DFT results

rev-vdW-DF2 predicts that the band of the bend of OH bonded to Ga (one mode per cell) at the reacting site before the step O-SiH2(NHtBu)* + H2O → O-SiH2(OH)* + tBuNH2 (earlier: SiH2(NHtBu)2 binds at O-H and loses NHtBu as tBuNH2) on amorphous InGaZnO4 surface with 6.9 OH groups per nm² (lateral cell size 1.2 nm²) (remark: not checked against measurements; one small patch, and a learned potential made the glass) has an infrared intensity (per cell, field normal to the surface) of 1.4 km/mol.

DFT (PBEsol) gives the band of the bend of GeH bonded to three Ge (2 modes per cell) at the reacting site before the step Ge-H* + Hf(NEtMe)4 → Ge-NEtMe* + HfH(NEtMe)3 on Ge(100)-(2×1)-H phase with all dimers doubly occupied as H–Ge–Ge–H (lateral cell size 1.3 nm²) (remark: not checked against measurements; rough, from few k-points) an infrared intensity (per cell, summed over both in-plane directions) of 1100 km/mol.

r2SCAN+rVV10 predicts that the band of the rock of NH2 bonded to Si (the lower in wavenumber of 2 such; one mode per cell) at the reacting site after the step N-MoF5* + NH3 → N-MoF4(NH2)* + HF (earlier: MoF6 binds at N-H and loses F as HF; one surface proton had also moved) on (0001) surface of β-Si3N4 bearing 6.0 NH2 and 6.0 NH per square nanometer (lateral cell size 1.5 nm²) (remark: not checked against measurements; the product may have lower forms) has an infrared intensity (per cell, field normal to the surface) of 0.4 km/mol.

DFT (PBEsol) predicts that the band of the symmetric Ir-Si stretch of SiH bonded to three Ir (one mode per cell) at the reacting site after the step SiH3* → SiH2* + H* (earlier: SiH4 dissociates at its bond to H) on bare (111)-oriented Ir (lateral cell size 1.0 nm²) (remark: not checked against measurements; one H had left the Si atom beforehand, which the equation doesn't show; the product may have lower forms) has an infrared intensity (per cell, field normal to the surface) of 5.6 km/mol.

r2SCAN+rVV10 predicts that the band of the Si-H stretch of SiH bonded to Ge and two Si (2 modes per cell) at the reacting site before the step H* + H* → H2(g) (at two bonded surface atoms (Si-H and Ge-H)) on H-terminated Si(110) (lateral cell size 1.3 nm²) (remark: not checked against measurements) has an infrared intensity (per cell, field normal to the surface) of 21 km/mol.

DFT (PBEsol) predicts that the band of the bend of OH bonded to Si (mixed with the Si-O stretch of OH bonded to Si; motion of the slab's own bonds; one mode per cell) at the reacting site before the step O-H* + SiMe3(NMe2) → O-SiMe3* + HNMe2 on Si0.5Ge0.5(100) decorated with OH on each dimer's Si atom and H on its Ge atom, zigzag along the row (lateral cell size 1.2 nm²) (remark: not checked against measurements; one random arrangement of the alloy; rough, from few k-points) has an infrared intensity (per cell, summed over both in-plane directions) of 110 km/mol.

r2SCAN+rVV10 gives the band of the torsion of OH bonded to Si (mixed with the motion of the slab's own bonds; the lower in wavenumber of 2 such; one mode per cell) at the reacting site after the step O-H* + SiMe3(NC4H8) → O-SiMe2(NC4H8)* + CH4 on amorphous SiO2 surface with 4.1 OH groups per nm² (lateral cell size 1.5 nm²) (remark: not checked against measurements; one small patch, and a learned potential made the glass; the product may have lower forms; less sure, as it couples to atoms that were held) an infrared intensity (per cell, field normal to the surface) of 0.0 km/mol.

r2SCAN+rVV10 gives the band of the symmetric Ru-O stretch of O bonded to three Ru (the higher in wavenumber of 2 such; one mode per cell) at the reacting site after the step RuO4 → RuO3* + O* on bare (0001)-oriented Ru (lateral cell size 1.0 nm²) (remark: not checked against measurements; the product may have lower forms) an infrared intensity (per cell, field normal to the surface) of 1.8 km/mol.

rev-vdW-DF2 predicts that the band of the bend of OH bonded to two Zr (the highest in wavenumber of 4 such; 4 modes per cell) on hydroxylated monoclinic ZrO2(001) slab carrying 7.5 bridging OH groups per square nanometer (lateral cell size 1.1 nm²) (remark: not checked against measurements) has an infrared intensity (per cell, field normal to the surface) of 6.8 km/mol.

rev-vdW-DF2 predicts that the band of the twist of NH2 bonded to Al and Hf (mixed with the wag of NH2 bonded to Al and Hf; one mode per cell) at the reacting site before the step N-H* + N-Hf(NH2)3* → (N)2Hf(NH2)2* + NH3 (earlier: HfCl4 binds at N-H and loses Cl as HCl, then NH3 replaces the grafted group's Cl with NH2, releasing HCl (three times)) on NH2/H-terminated AlN(10-10) (one NH2 on each surface Al, one H on each surface N) (lateral cell size 0.9 nm²) (remark: not checked against measurements) has an infrared intensity (per cell, field normal to the surface) of 6.7 km/mol.

DFT (PBEsol) gives the band of the symmetric W-F stretch of F bonded to Mo and W (one mode per cell) at the reacting site before the step WF4* → WF3* + F* (earlier: WF6 dissociates at its bond to F, then the fragment gives F to the face) on bare (110)-oriented Mo (lateral cell size 1.1 nm²) (remark: not checked against measurements) an infrared intensity (per cell, field normal to the surface) of 12 km/mol.

rev-vdW-DF2 gives the band of the antisymmetric Si-C stretch of CH3 bonded to Si (mixed with the Al-O stretch of OH bonded to two Al; 2 modes per cell) at the reacting site before the step O-SiMe3* + Al2Me6 → O-Al2Me5* + SiMe4 (earlier: SiMe3(NMe2) binds at O-H and loses NMe2 as HNMe2) on hydroxyl-terminated α-Al2O3(0001) (15.3 μ-OH/nm²) (lateral cell size 1.4 nm²) (remark: not checked against measurements) an infrared intensity (per cell, field normal to the surface) of 14 km/mol.

r2SCAN+rVV10 gives the band of the umbrella of CH3 bonded to N (mixed with the antisymmetric deformation of CH3 bonded to Si; 2 modes per cell) at the reacting site after the step SiMe3(NMe2) → SiMe3* + NMe2* on bare GaAs(110) (1.4 nm² cell) (remark: not checked against measurements; the product may have lower forms) an infrared intensity (per cell, field normal to the surface) of 2.9 km/mol.

DFT (PBEsol) gives the band of the Zn-C stretch of CH2 bonded to C and Zn (one mode per cell) at the reacting site after the step ZnEt2 → ZnEt* + Et* on bare (111)-oriented Rh (lateral cell size 1.0 nm²) (remark: not checked against measurements; the product may have lower forms) an infrared intensity (per cell, field normal to the surface) of 2.6 km/mol.

r2SCAN+rVV10 predicts that the band of the Hf-O stretch of OH bonded to Hf (2 modes per cell) on amorphous HfO2 surface with 6.7 OH groups per nm² (lateral cell size 1.2 nm²) (remark: not checked against measurements; one small patch, and a learned potential made the glass) has an infrared intensity (per cell, field normal to the surface) of 47 km/mol.